According to r²SCAN+rVV10, one He atom on free-standing monolayer 1T-HfS2 with one S vacancy in the upper face (translocation transition state) has a displacement of the most displaced sheet atom of 0.27 Å, an energy cost of deforming the sheet of 0.44 eV and a total magnetic moment of 0.00 μB.